Computed values

- transition state for gas-phase ligand exchange between VOCl₃ and AlH₃ to give VH(O)Cl₂ and AlH₂Cl, singlet pathway: ωB97X-D3(BJ) V-Cl distance (breaking bond) 2.22 Å, V-Cl Mayer bond order (breaking bond) 1.05, Al-H distance (breaking bond) 2.08 Å, Al-H Mayer bond order (breaking bond) 0.16, V-H distance (forming bond) 1.62 Å, V-H Mayer bond order (forming bond) 0.75